DFT results

According to r2SCAN, NaCrMo₃N₅ [R3m, no. 160] has a formation energy from the elements of -0.6 eV/atom. According to r²SCAN+U, Cu₂V₂F₁₅ [P-1, no. 2] has a formation energy from the elements of -2.4 eV/atom. According to r2SCAN, Ca₂BC₂N₂(CN) [Imm2, no. 44] has a formation energy from the elements of -0.3 eV/atom. According to r²SCAN+rVV10, PtPS [C2/c, no. 15] has a formation energy from the elements of -0.6 eV/atom.